Relaxed structures from a DFT study of the reaction O-SnMe3* + H2O → O-SnMe2(OH)* + CH4 (co-reactant's ligand exchange; following O-H* + SnMe4 → O-SnMe3* + CH4; the grafted Sn is bonded to one O of the surface) on hydroxylated β-Ga2O3(010), with 5.8 terminal OH and 5.8 bridging OH per nm²

They can include metastable forms and reference structures, such as a clean host or a free molecule. Learned potentials proposed many of the starting structures, and made any amorphous part.

A slab (C2Ga48H38O89Sn), relaxed in r2SCAN+rVV10 with the first 64 atoms held:
178
Lattice="11.595 0 0 -2.9132 11.8541 0 0 0 30" pbc="T T F"
H 0.086 2.013 6
H 5.876 2.017 6.003
H 3.481 5.823 6.08
H 9.279 5.826 6.08
H 0.776 6.104 6.14
H 6.575 6.106 6.142
H 3.143 9.469 6.338
H 8.938 9.467 6.337
O 2.661 6.245 6.366
O 8.458 6.245 6.366
O -0.102 5.953 6.536
O 5.697 5.956 6.538
O 8.56 10.249 6.75
O 2.764 10.25 6.752
O -0.211 1.915 6.909
O 5.583 1.913 6.912
H -0.789 7.461 7.334
H 5.008 7.463 7.335
H 4.661 0.448 7.402
H 10.461 0.448 7.402
H -1.98 11.414 7.382
H 3.818 11.414 7.382
H 4.384 3.201 7.571
H 10.173 3.206 7.567
Ga 0.117 4.928 8.009
Ga 5.914 4.929 8.009
Ga 2.827 6.977 7.999
Ga 8.624 6.977 8
O 1.466 0.061 8.066
O 7.262 0.062 8.067
O -1.32 7.886 8.054
O 4.476 7.888 8.054
O 1.3 11.826 8.138
O 7.098 11.827 8.137
O 1.547 3.789 8.156
O 7.344 3.789 8.156
O 4.306 3.982 8.152
O 10.102 3.982 8.155
O 1.374 8.075 8.206
O 7.172 8.075 8.206
Ga 1.709 9.922 8.244
Ga 7.506 9.922 8.244
Ga 1.116 1.959 8.26
Ga 6.912 1.959 8.261
Ga 2.921 4.041 9.534
Ga 8.717 4.042 9.535
Ga 4.236 1.048 9.644
Ga 10.034 1.049 9.644
O 2.686 2.036 9.598
O 8.483 2.036 9.598
O 0.06 5.902 9.586
O 5.857 5.903 9.587
O 2.857 5.961 9.554
O 8.654 5.961 9.554
Ga -0.03 7.827 9.558
Ga 5.768 7.827 9.558
O 0.17 9.834 9.603
O 5.967 9.835 9.604
Ga -1.381 10.825 9.586
Ga 4.416 10.825 9.586
O 2.834 9.941 9.747
O 8.632 9.941 9.747
O 0.026 1.931 9.768
O 5.823 1.93 9.769
O -1.289 7.885 11.039
O 4.505 7.879 11.042
O 7.34 3.849 11.132
O 1.539 3.852 11.135
O 4.148 3.983 11.052
O 9.945 3.981 11.057
Ga -0.04 4.844 11.078
Ga 5.764 4.839 11.073
Ga 2.897 7.006 11.066
Ga 8.699 7.007 11.064
O 1.329 8.016 11.139
O 7.126 8.009 11.135
O 10.078 0.043 11.184
O 4.274 0.053 11.193
Ga 1.327 1.873 11.223
Ga 7.129 1.872 11.217
Ga 1.546 9.997 11.211
Ga 7.347 9.987 11.211
O -1.406 11.817 11.157
O 4.396 11.813 11.154
O 8.575 2.052 12.642
Ga 8.782 4.048 12.583
Ga 2.975 4.051 12.563
O 0.036 5.899 12.588
O 5.841 5.891 12.585
O 2.806 5.967 12.584
O 8.616 5.971 12.58
Ga -0.12 7.822 12.564
Ga 5.673 7.807 12.564
O 0.096 9.815 12.647
O 5.893 9.788 12.643
Ga 4.35 1.072 12.737
Ga 10.153 1.064 12.723
O 0.169 1.933 12.748
O 5.97 1.925 12.743
O 2.772 2.068 12.662
O 2.705 9.938 12.744
O 8.513 9.917 12.739
Ga -1.482 10.812 12.71
Ga 4.324 10.797 12.699
O 4.259 4.028 14.019
O 4.389 7.841 14.025
O -1.403 7.879 14.015
O 7.434 3.911 14.15
O 10.038 4.017 14.052
Ga 0.033 4.883 14.113
Ga 5.87 4.865 14.102
Ga 2.792 6.975 14.117
Ga 8.614 6.98 14.108
O 10.093 0.005 14.227
Ga 7.236 1.873 14.231
O 1.61 3.92 14.187
O 7.035 7.933 14.167
O 1.237 7.955 14.155
Ga 7.25 9.942 14.228
Ga 1.444 9.982 14.228
O 4.374 11.804 14.247
O 4.289 0.062 14.276
Ga 1.411 1.905 14.265
O -1.434 11.835 14.258
Ga 3.161 4.017 15.526
Ga 5.51 7.832 15.529
Ga -0.28 7.857 15.521
O 5.854 2.036 15.622
O 8.609 2.097 15.571
O 2.791 2.17 15.627
Ga 8.895 3.993 15.586
O 0.074 5.947 15.638
O 0.063 9.709 15.587
O 5.853 9.686 15.592
O 0.036 1.968 15.675
O 2.812 5.937 15.664
O 5.875 5.901 15.66
O 8.677 5.972 15.656
O 2.751 9.876 15.732
O 8.562 9.886 15.74
Ga 10.037 1 15.784
Ga 4.254 1.087 15.834
Ga -1.384 10.811 15.8
Ga 4.402 10.791 15.794
H -0.11 2.781 16.203
H 5.274 5.433 16.305
H -0.408 5.457 16.347
H 3.348 6.431 16.343
H 9.22 6.486 16.317
H 6.163 2.544 16.389
H 2.218 10.29 16.448
H 8.025 10.313 16.452
O 10.278 4.02 16.946
O 4.354 4.147 16.968
O 4.472 7.533 17.044
O -1.323 7.592 17.045
H 7.087 4.875 17.127
O 7.542 4.025 17.22
O 4.488 0.048 17.297
H -1.764 8.397 17.335
O 7.322 11.818 17.26
H 4.08 8.334 17.406
O -1.206 11.537 17.438
O 4.502 11.537 17.435
H 6.445 11.632 17.636
H 0.914 0.169 17.691
H 0.697 11.737 17.685
H 3.621 11.826 17.715
H 3.952 4.422 17.795
Sn 9.121 3.982 18.545
H 8.315 1.47 18.87
H 9.834 6.494 19.109
H 9.974 1.607 19.477
C 8.992 2.077 19.472
C 9.143 5.823 19.618
H 8.141 6.25 19.596
H 8.615 2.177 20.488
H 9.444 5.659 20.651

A slab (C2Ga48H38O89Sn), relaxed in r2SCAN+rVV10 with the first 64 atoms held:
178
Lattice="11.595 0 0 -2.9132 11.8541 0 0 0 30" pbc="T T F"
H 0.086 2.013 6
H 5.876 2.017 6.003
H 3.481 5.823 6.08
H 9.279 5.826 6.08
H 0.776 6.104 6.14
H 6.575 6.106 6.142
H 3.143 9.469 6.338
H 8.938 9.467 6.337
O 2.661 6.245 6.366
O 8.458 6.245 6.366
O -0.102 5.953 6.536
O 5.697 5.956 6.538
O 8.56 10.249 6.75
O 2.764 10.25 6.752
O -0.211 1.915 6.909
O 5.583 1.913 6.912
H -0.789 7.461 7.334
H 5.008 7.463 7.335
H 4.661 0.448 7.402
H 10.461 0.448 7.402
H -1.98 11.414 7.382
H 3.818 11.414 7.382
H 4.384 3.201 7.571
H 10.173 3.206 7.567
Ga 0.117 4.928 8.009
Ga 5.914 4.929 8.009
Ga 2.827 6.977 7.999
Ga 8.624 6.977 8
O 1.466 0.061 8.066
O 7.262 0.062 8.067
O -1.32 7.886 8.054
O 4.476 7.888 8.054
O 1.3 11.826 8.138
O 7.098 11.827 8.137
O 1.547 3.789 8.156
O 7.344 3.789 8.156
O 4.306 3.982 8.152
O 10.102 3.982 8.155
O 1.374 8.075 8.206
O 7.172 8.075 8.206
Ga 1.709 9.922 8.244
Ga 7.506 9.922 8.244
Ga 1.116 1.959 8.26
Ga 6.912 1.959 8.261
Ga 2.921 4.041 9.534
Ga 8.717 4.042 9.535
Ga 4.236 1.048 9.644
Ga 10.034 1.049 9.644
O 2.686 2.036 9.598
O 8.483 2.036 9.598
O 0.06 5.902 9.586
O 5.857 5.903 9.587
O 2.857 5.961 9.554
O 8.654 5.961 9.554
Ga -0.03 7.827 9.558
Ga 5.768 7.827 9.558
O 0.17 9.834 9.603
O 5.967 9.835 9.604
Ga -1.381 10.825 9.586
Ga 4.416 10.825 9.586
O 2.834 9.941 9.747
O 8.632 9.941 9.747
O 0.026 1.931 9.768
O 5.823 1.93 9.769
O -1.289 7.883 11.039
O 4.507 7.876 11.043
O 1.54 3.852 11.137
O 7.34 3.852 11.132
O 4.148 3.985 11.053
O 9.944 3.981 11.058
Ga -0.039 4.844 11.078
Ga 5.764 4.844 11.081
Ga 2.898 7.004 11.068
Ga 8.699 7.007 11.064
O 1.328 8.012 11.138
O 7.127 8.009 11.137
O 4.274 0.05 11.188
O 10.077 0.044 11.184
Ga 1.326 1.875 11.224
Ga 7.129 1.875 11.212
Ga 1.545 9.993 11.207
Ga 7.347 9.988 11.212
O -1.405 11.818 11.156
O 4.395 11.815 11.152
O 8.574 2.054 12.641
Ga 2.978 4.052 12.569
Ga 8.781 4.053 12.584
O 0.034 5.893 12.592
O 5.841 5.89 12.598
O 2.806 5.968 12.588
O 8.617 5.973 12.582
Ga -0.121 7.816 12.564
Ga 5.676 7.806 12.568
O 0.095 9.812 12.644
O 5.896 9.79 12.64
Ga 4.347 1.074 12.724
Ga 10.155 1.066 12.722
O 5.965 1.931 12.738
O 2.771 2.068 12.661
O 2.708 9.93 12.735
O 8.513 9.923 12.742
Ga -1.48 10.815 12.71
Ga 4.325 10.793 12.692
O 0.17 1.935 12.75
O 4.255 4.019 14.022
O -1.404 7.881 14.014
O 4.394 7.854 14.024
O 10.033 4.012 14.058
Ga 0.031 4.877 14.118
Ga 5.86 4.866 14.125
Ga 2.801 6.982 14.12
Ga 8.612 6.982 14.111
O 10.092 0.013 14.228
Ga 7.237 1.879 14.21
O 1.607 3.911 14.198
O 7.43 3.913 14.152
O 7.038 7.941 14.172
O 1.237 7.952 14.151
Ga 7.25 9.948 14.229
Ga 1.443 9.968 14.214
O 4.372 11.808 14.234
O 4.289 0.048 14.254
Ga 1.415 1.908 14.271
O -1.428 11.837 14.259
Ga 3.161 4.021 15.546
Ga 5.507 7.842 15.537
Ga -0.282 7.855 15.521
O 5.859 2.045 15.634
O 8.591 2.096 15.58
O 2.816 2.163 15.629
Ga 8.886 3.995 15.594
O 0.072 5.949 15.636
O 0.068 9.707 15.589
O 5.854 9.702 15.589
O 0.041 1.964 15.685
O 2.816 5.939 15.651
O 5.866 5.908 15.675
O 8.671 5.97 15.657
O 2.755 9.873 15.713
O 8.562 9.898 15.748
Ga 10.032 1.007 15.785
Ga 4.263 1.055 15.806
Ga -1.38 10.811 15.799
Ga 4.4 10.798 15.783
H -0.108 2.78 16.209
H -0.403 5.456 16.35
H 5.264 5.458 16.335
H 9.215 6.487 16.318
H 6.368 2.197 16.444
H 3.313 6.411 16.369
H 2.218 10.247 16.443
H 8.025 10.333 16.456
O 10.281 4.018 16.939
O 4.211 4.323 17.046
O -1.338 7.595 17.037
O 4.48 7.571 17.049
H 7.101 4.888 17.159
O 4.501 0.083 17.314
O 7.553 4.035 17.258
H -1.788 8.397 17.32
O 7.31 11.82 17.258
H 4.134 8.374 17.447
O -1.173 11.549 17.429
O 4.463 11.601 17.401
H 4.584 3.543 17.463
H 6.437 11.632 17.638
H 0.981 0.237 17.673
H 0.702 11.763 17.685
H 3.56 11.772 17.712
Sn 9.152 4 18.559
H 8.344 1.486 18.881
H 9.873 6.514 19.104
H 9.999 1.624 19.502
C 9.017 2.095 19.486
C 9.196 5.841 19.627
H 8.191 6.264 19.628
H 8.632 2.197 20.498
H 9.521 5.678 20.653

A slab (C2Ga48H38O89Sn), relaxed in r2SCAN+rVV10 with the first 64 atoms held:
178
Lattice="11.595 0 0 -2.9132 11.8541 0 0 0 30" pbc="T T F"
H 0.086 2.013 6
H 5.876 2.017 6.003
H 3.481 5.823 6.08
H 9.279 5.826 6.08
H 0.776 6.104 6.14
H 6.575 6.106 6.142
H 3.143 9.469 6.338
H 8.938 9.467 6.337
O 2.661 6.245 6.366
O 8.458 6.245 6.366
O -0.102 5.953 6.536
O 5.697 5.956 6.538
O 8.56 10.249 6.75
O 2.764 10.25 6.752
O -0.211 1.915 6.909
O 5.583 1.913 6.912
H -0.789 7.461 7.334
H 5.008 7.463 7.335
H 4.661 0.448 7.402
H 10.461 0.448 7.402
H -1.98 11.414 7.382
H 3.818 11.414 7.382
H 4.384 3.201 7.571
H 10.173 3.206 7.567
Ga 0.117 4.928 8.009
Ga 5.914 4.929 8.009
Ga 2.827 6.977 7.999
Ga 8.624 6.977 8
O 1.466 0.061 8.066
O 7.262 0.062 8.067
O -1.32 7.886 8.054
O 4.476 7.888 8.054
O 1.3 11.826 8.138
O 7.098 11.827 8.137
O 1.547 3.789 8.156
O 7.344 3.789 8.156
O 4.306 3.982 8.152
O 10.102 3.982 8.155
O 1.374 8.075 8.206
O 7.172 8.075 8.206
Ga 1.709 9.922 8.244
Ga 7.506 9.922 8.244
Ga 1.116 1.959 8.26
Ga 6.912 1.959 8.261
Ga 2.921 4.041 9.534
Ga 8.717 4.042 9.535
Ga 4.236 1.048 9.644
Ga 10.034 1.049 9.644
O 2.686 2.036 9.598
O 8.483 2.036 9.598
O 0.06 5.902 9.586
O 5.857 5.903 9.587
O 2.857 5.961 9.554
O 8.654 5.961 9.554
Ga -0.03 7.827 9.558
Ga 5.768 7.827 9.558
O 0.17 9.834 9.603
O 5.967 9.835 9.604
Ga -1.381 10.825 9.586
Ga 4.416 10.825 9.586
O 2.834 9.941 9.747
O 8.632 9.941 9.747
O 0.026 1.931 9.768
O 5.823 1.93 9.769
O -1.289 7.885 11.039
O 4.505 7.879 11.042
O 7.34 3.85 11.132
O 1.539 3.852 11.135
O 4.148 3.982 11.052
O 9.945 3.981 11.057
Ga -0.04 4.844 11.078
Ga 5.764 4.839 11.074
Ga 2.896 7.006 11.066
Ga 8.699 7.007 11.064
O 1.329 8.016 11.139
O 7.126 8.009 11.135
O 10.077 0.043 11.184
O 4.274 0.053 11.192
Ga 1.327 1.873 11.223
Ga 7.128 1.872 11.217
Ga 1.546 9.997 11.211
Ga 7.347 9.987 11.211
O -1.406 11.817 11.157
O 4.396 11.813 11.154
O 8.575 2.052 12.643
Ga 8.781 4.048 12.583
Ga 2.975 4.051 12.563
O 0.036 5.899 12.588
O 5.841 5.891 12.586
O 2.806 5.967 12.584
O 8.616 5.971 12.58
Ga -0.12 7.822 12.564
Ga 5.673 7.806 12.564
O 0.096 9.815 12.647
O 5.893 9.788 12.643
Ga 4.35 1.073 12.736
Ga 10.153 1.064 12.723
O 0.168 1.934 12.748
O 5.97 1.926 12.743
O 2.772 2.069 12.661
O 2.705 9.938 12.744
O 8.512 9.916 12.739
Ga -1.482 10.812 12.71
Ga 4.324 10.797 12.699
O 4.259 4.028 14.02
O 4.389 7.841 14.024
O -1.403 7.88 14.014
O 10.037 4.017 14.052
Ga 0.033 4.883 14.113
Ga 5.869 4.866 14.104
Ga 2.792 6.975 14.117
Ga 8.614 6.981 14.108
O 10.092 0.005 14.227
Ga 7.236 1.874 14.231
O 1.61 3.919 14.186
O 7.434 3.911 14.151
O 7.035 7.933 14.166
O 1.238 7.955 14.156
Ga 7.248 9.942 14.227
Ga 1.445 9.982 14.228
O 4.373 11.804 14.246
O 4.289 0.062 14.275
Ga 1.41 1.905 14.265
O -1.435 11.834 14.258
Ga 3.159 4.017 15.526
Ga 5.508 7.833 15.529
Ga -0.28 7.856 15.521
O 5.855 2.034 15.622
O 8.609 2.098 15.572
O 2.79 2.169 15.627
Ga 8.896 3.994 15.587
O 0.074 5.947 15.638
O 0.063 9.708 15.587
O 5.852 9.687 15.592
O 0.035 1.969 15.674
O 2.812 5.936 15.663
O 5.876 5.902 15.663
O 8.678 5.973 15.656
O 2.75 9.878 15.733
O 8.561 9.884 15.739
Ga 10.037 1 15.784
Ga 4.253 1.087 15.833
Ga -1.385 10.81 15.799
Ga 4.402 10.792 15.794
H -0.11 2.781 16.203
H 5.274 5.435 16.308
H -0.409 5.455 16.347
H 3.348 6.43 16.343
H 9.22 6.489 16.317
H 6.16 2.545 16.388
H 2.217 10.295 16.448
H 8.025 10.312 16.451
O 10.281 4.02 16.945
O 4.354 4.144 16.966
O 4.466 7.535 17.041
O -1.325 7.594 17.044
H 7.094 4.881 17.124
O 7.547 4.029 17.22
O 4.485 0.046 17.296
H -1.764 8.401 17.333
O 7.324 11.818 17.26
H 4.068 8.334 17.398
O -1.21 11.533 17.439
O 4.503 11.539 17.434
H 6.448 11.63 17.636
H 0.907 0.158 17.695
H 0.693 11.734 17.682
H 3.623 11.828 17.715
H 3.952 4.393 17.802
Sn 9.125 3.982 18.545
H 8.326 1.465 18.856
H 9.788 6.513 19.077
H 9.971 1.612 19.502
C 8.987 2.077 19.471
C 9.155 5.817 19.626
H 8.14 6.209 19.68
H 8.586 2.178 20.478
H 9.534 5.658 20.633

A slab (C2Ga48H38O89Sn), relaxed in r2SCAN+rVV10 with the first 64 atoms held:
178
Lattice="11.595 0 0 -2.9132 11.8541 0 0 0 30" pbc="T T F"
H 0.086 2.013 6
H 5.876 2.017 6.003
H 3.481 5.823 6.08
H 9.279 5.826 6.08
H 0.776 6.104 6.14
H 6.575 6.106 6.142
H 3.143 9.469 6.338
H 8.938 9.467 6.337
O 2.661 6.245 6.366
O 8.458 6.245 6.366
O -0.102 5.953 6.536
O 5.697 5.956 6.538
O 8.56 10.249 6.75
O 2.764 10.25 6.752
O -0.211 1.915 6.909
O 5.583 1.913 6.912
H -0.789 7.461 7.334
H 5.008 7.463 7.335
H 4.661 0.448 7.402
H 10.461 0.448 7.402
H -1.98 11.414 7.382
H 3.818 11.414 7.382
H 4.384 3.201 7.571
H 10.173 3.206 7.567
Ga 0.117 4.928 8.009
Ga 5.914 4.929 8.009
Ga 2.827 6.977 7.999
Ga 8.624 6.977 8
O 1.466 0.061 8.066
O 7.262 0.062 8.067
O -1.32 7.886 8.054
O 4.476 7.888 8.054
O 1.3 11.826 8.138
O 7.098 11.827 8.137
O 1.547 3.789 8.156
O 7.344 3.789 8.156
O 4.306 3.982 8.152
O 10.102 3.982 8.155
O 1.374 8.075 8.206
O 7.172 8.075 8.206
Ga 1.709 9.922 8.244
Ga 7.506 9.922 8.244
Ga 1.116 1.959 8.26
Ga 6.912 1.959 8.261
Ga 2.921 4.041 9.534
Ga 8.717 4.042 9.535
Ga 4.236 1.048 9.644
Ga 10.034 1.049 9.644
O 2.686 2.036 9.598
O 8.483 2.036 9.598
O 0.06 5.902 9.586
O 5.857 5.903 9.587
O 2.857 5.961 9.554
O 8.654 5.961 9.554
Ga -0.03 7.827 9.558
Ga 5.768 7.827 9.558
O 0.17 9.834 9.603
O 5.967 9.835 9.604
Ga -1.381 10.825 9.586
Ga 4.416 10.825 9.586
O 2.834 9.941 9.747
O 8.632 9.941 9.747
O 0.026 1.931 9.768
O 5.823 1.93 9.769
O -1.295 7.881 11.036
O 4.508 7.879 11.041
O 7.335 3.847 11.131
O 1.542 3.853 11.14
O 4.142 3.986 11.068
O 9.942 3.982 11.054
Ga -0.038 4.837 11.075
Ga 5.758 4.84 11.076
Ga 2.899 7.007 11.062
Ga 8.697 7 11.072
O 1.33 8.015 11.129
O 7.129 8.01 11.14
O 4.275 0.049 11.187
O 10.072 0.046 11.188
Ga 1.329 1.878 11.216
Ga 7.125 1.873 11.222
Ga 1.55 9.994 11.207
Ga 7.348 9.992 11.213
O -1.4 11.819 11.152
O 4.396 11.818 11.157
Ga 8.769 4.04 12.573
Ga 2.98 4.056 12.603
O 0.045 5.905 12.576
O 5.833 5.892 12.588
O 2.806 5.976 12.585
O 8.598 5.952 12.583
Ga -0.12 7.817 12.55
Ga 5.684 7.81 12.56
O 0.089 9.798 12.636
O 5.896 9.794 12.649
Ga 4.349 1.074 12.723
Ga 10.15 1.059 12.735
O 0.167 1.923 12.733
O 5.961 1.941 12.744
O 2.773 2.071 12.658
O 8.574 2.06 12.661
O 2.722 9.927 12.729
O 8.511 9.932 12.744
Ga -1.476 10.811 12.701
Ga 4.328 10.81 12.707
O 10.08 4.037 14.015
O -1.42 7.807 14.001
O 4.405 7.864 14.018
O 4.208 4.075 14.094
Ga 0.059 4.924 14.119
Ga 5.84 4.872 14.113
Ga 8.588 6.913 14.141
Ga 2.818 7.002 14.096
O 1.254 7.979 14.132
O 4.288 0.013 14.224
Ga 1.414 1.896 14.237
O 1.604 3.926 14.197
O 7.417 3.912 14.175
O 7.062 7.941 14.173
Ga 7.255 9.946 14.23
Ga 1.455 9.957 14.212
O -1.438 11.825 14.245
O 10.058 0.012 14.251
Ga 7.208 1.908 14.259
O 4.358 11.828 14.258
Ga 5.515 7.845 15.532
Ga -0.34 7.891 15.507
O 0.024 1.945 15.619
O 2.819 2.099 15.567
O 8.59 2.152 15.61
Ga 9.043 3.98 15.568
O 5.913 5.967 15.62
O 0.039 9.715 15.578
O 5.856 9.688 15.594
O 5.838 1.964 15.658
Ga 3.087 4.001 15.661
O 8.685 5.856 15.689
O 0.212 6.021 15.664
O 2.79 6.003 15.706
O 2.747 9.884 15.734
Ga 4.247 0.999 15.787
Ga 10.009 1.011 15.816
O 8.554 9.906 15.769
Ga -1.393 10.843 15.809
Ga 4.402 10.792 15.793
H 1.188 6.017 15.863
H -0.2 2.806 16.041
H 5.705 2.78 16.185
H 5.449 5.459 16.336
H 9.222 6.395 16.351
H 3.363 6.533 16.362
H 2.215 10.309 16.45
H 8.007 10.356 16.463
O 4.591 4.068 16.833
O 10.295 3.842 16.925
O -1.513 7.631 16.936
O 4.411 7.541 17.014
H 9.475 8.38 16.997
H 1.77 2.811 17.175
O 1.749 3.783 17.228
O 1.53 11.826 17.265
O 7.334 11.836 17.289
H 4.036 8.338 17.399
O 4.581 11.505 17.436
O -1.273 11.647 17.418
H 0.756 0.033 17.727
H 6.701 0.128 17.708
H 0.659 11.689 17.675
H 6.453 11.669 17.675
H 4.333 4.049 17.758
Sn 0.042 4.365 18.236
H 1.518 6.567 18.373
H -0.2 7.039 18.554
C 0.567 6.329 18.853
H -0.359 1.877 19.124
C -0.117 2.791 19.668
H 0.701 6.324 19.934
H 0.82 2.669 20.21
H 10.676 3.002 20.374

A slab (C2Ga48H38O89Sn), relaxed in r2SCAN+rVV10 with the first 64 atoms held:
178
Lattice="11.595 0 0 -2.9132 11.8541 0 0 0 30" pbc="T T F"
H 0.086 2.013 6
H 5.876 2.017 6.003
H 3.481 5.823 6.08
H 9.279 5.826 6.08
H 0.776 6.104 6.14
H 6.575 6.106 6.142
H 3.143 9.469 6.338
H 8.938 9.467 6.337
O 2.661 6.245 6.366
O 8.458 6.245 6.366
O -0.102 5.953 6.536
O 5.697 5.956 6.538
O 8.56 10.249 6.75
O 2.764 10.25 6.752
O -0.211 1.915 6.909
O 5.583 1.913 6.912
H -0.789 7.461 7.334
H 5.008 7.463 7.335
H 4.661 0.448 7.402
H 10.461 0.448 7.402
H -1.98 11.414 7.382
H 3.818 11.414 7.382
H 4.384 3.201 7.571
H 10.173 3.206 7.567
Ga 0.117 4.928 8.009
Ga 5.914 4.929 8.009
Ga 2.827 6.977 7.999
Ga 8.624 6.977 8
O 1.466 0.061 8.066
O 7.262 0.062 8.067
O -1.32 7.886 8.054
O 4.476 7.888 8.054
O 1.3 11.826 8.138
O 7.098 11.827 8.137
O 1.547 3.789 8.156
O 7.344 3.789 8.156
O 4.306 3.982 8.152
O 10.102 3.982 8.155
O 1.374 8.075 8.206
O 7.172 8.075 8.206
Ga 1.709 9.922 8.244
Ga 7.506 9.922 8.244
Ga 1.116 1.959 8.26
Ga 6.912 1.959 8.261
Ga 2.921 4.041 9.534
Ga 8.717 4.042 9.535
Ga 4.236 1.048 9.644
Ga 10.034 1.049 9.644
O 2.686 2.036 9.598
O 8.483 2.036 9.598
O 0.06 5.902 9.586
O 5.857 5.903 9.587
O 2.857 5.961 9.554
O 8.654 5.961 9.554
Ga -0.03 7.827 9.558
Ga 5.768 7.827 9.558
O 0.17 9.834 9.603
O 5.967 9.835 9.604
Ga -1.381 10.825 9.586
Ga 4.416 10.825 9.586
O 2.834 9.941 9.747
O 8.632 9.941 9.747
O 0.026 1.931 9.768
O 5.823 1.93 9.769
O -1.289 7.885 11.038
O 4.505 7.879 11.041
O 7.34 3.849 11.132
O 1.539 3.852 11.134
O 4.149 3.983 11.051
O 9.945 3.981 11.057
Ga -0.039 4.844 11.078
Ga 5.765 4.839 11.073
Ga 2.896 7.006 11.066
Ga 8.699 7.008 11.064
O 1.329 8.016 11.139
O 7.126 8.009 11.135
O 10.078 0.043 11.184
O 4.274 0.053 11.193
Ga 1.327 1.874 11.223
Ga 7.128 1.872 11.217
Ga 1.546 9.998 11.211
Ga 7.347 9.987 11.211
O -1.406 11.817 11.157
O 4.395 11.813 11.154
O 8.575 2.052 12.642
Ga 8.782 4.048 12.582
Ga 2.976 4.051 12.563
O 0.036 5.899 12.588
O 5.841 5.892 12.586
O 2.805 5.967 12.584
O 8.615 5.97 12.579
Ga -0.12 7.823 12.563
Ga 5.673 7.807 12.564
O 0.096 9.815 12.647
O 5.893 9.787 12.643
Ga 4.35 1.073 12.736
Ga 10.153 1.063 12.723
O 0.168 1.934 12.748
O 5.97 1.925 12.743
O 2.772 2.069 12.662
O 2.705 9.939 12.744
O 8.512 9.917 12.74
Ga -1.482 10.813 12.71
Ga 4.324 10.797 12.699
O 4.259 4.028 14.02
O 4.388 7.842 14.023
O -1.404 7.879 14.012
O 10.038 4.018 14.052
Ga 0.033 4.885 14.114
Ga 5.87 4.866 14.104
Ga 2.792 6.975 14.117
Ga 8.613 6.979 14.107
O 10.094 0.004 14.227
Ga 7.236 1.875 14.232
O 1.609 3.92 14.187
O 7.434 3.911 14.151
O 7.035 7.934 14.167
O 1.237 7.955 14.156
Ga 7.25 9.941 14.228
Ga 1.445 9.982 14.228
O 4.373 11.805 14.246
O 4.289 0.062 14.275
Ga 1.41 1.906 14.265
O -1.434 11.836 14.257
Ga 3.16 4.018 15.526
Ga 5.507 7.833 15.529
Ga -0.284 7.857 15.52
O 5.855 2.034 15.622
O 8.61 2.098 15.571
O 2.791 2.17 15.627
Ga 8.895 3.994 15.587
O 0.073 5.949 15.64
O 0.062 9.708 15.587
O 5.852 9.687 15.592
O 0.036 1.969 15.675
O 2.811 5.936 15.663
O 5.875 5.903 15.662
O 8.676 5.971 15.655
O 2.75 9.879 15.733
O 8.561 9.887 15.743
Ga 10.037 1 15.783
Ga 4.253 1.088 15.833
Ga -1.384 10.812 15.8
Ga 4.402 10.793 15.794
H -0.112 2.782 16.202
H 5.274 5.436 16.308
H -0.41 5.456 16.348
H 3.348 6.431 16.343
H 9.219 6.489 16.315
H 6.16 2.547 16.388
H 2.217 10.297 16.448
H 8.025 10.321 16.452
O 10.282 4.021 16.945
O 4.357 4.144 16.965
O 4.463 7.534 17.04
O -1.339 7.598 17.038
H 7.093 4.875 17.134
O 7.547 4.023 17.222
O 4.487 0.046 17.295
H -1.797 8.403 17.304
O 7.324 11.816 17.258
H 4.065 8.333 17.398
O -1.205 11.541 17.436
O 4.506 11.539 17.434
H 6.448 11.628 17.634
H 0.914 0.171 17.691
H 0.695 11.735 17.682
H 3.625 11.829 17.715
H 3.956 4.388 17.802
Sn 9.126 3.976 18.546
H 8.325 1.462 18.876
H 9.716 6.533 19.04
H 9.988 1.602 19.47
C 9.006 2.07 19.472
C 9.14 5.814 19.622
H 8.113 6.163 19.731
H 8.637 2.171 20.491
H 9.579 5.675 20.608
